First-principles data

the TaCl₄(PH₃)⁻ + Cl dissociation channel of electron attachment to an isolated TaCl₅(PH₃) molecule was studied in CCSD(T)//ωB97X-D3(BJ) (remark: not checked against measurements), where its 0 K thermochemical threshold energy equals 1.71 eV.
The reaction C=C + HBr → C(Br)-CH of one molecule with one C=C bond in amorphous C₉₆H₅₄ (a-C:H, [H] = 36 at.%) (mean over 3 typical bonds) was studied in r2SCAN on r2SCAN+rVV10 geometries (remark: barely checked against measurements; the glass is a bond-switching model; probably about 0.2 eV too low, to judge by coupled cluster on molecules; many such bonds gave no path), where its energy of the transition state with respect to the separated reactants (free molecule and glass) equals 2.09 eV.
MoOBr adsorbed on Si-terminated Mo₃Si(110) precovered with 11.8 O per nm² (1.35 nm² cell) was studied in RPBE//rev-vdW-DF2 (remark: the same calculation in rev-vdW-DF2 missed its lab check on clean surfaces; the surface itself rearranges; the layer rearranges into a higher form than its reference, and a lower one may exist; the layer has a lower arrangement that the search missed), where its adsorption energy, with more negative values meaning stronger binding equals -3.06 eV and its change in adsorption energy relative to the clean surface (positive = weaker binding) equals 0.92 eV.
Within DFT-PBEsol, HfO₂ (polar orthorhombic, No. 29) doped with Si and Sn on 6.25% and 6.25% of the cation sites respectively (stress-free, one quasi-random Hf28Si2Sn2O64 cell) (remark: not checked against measurements; the polar phase is strongly distorted) is found to have an a lattice parameter of 5.304 Å, a b-axis lattice parameter of 4.987 Å and a c-axis length of 5.033 Å.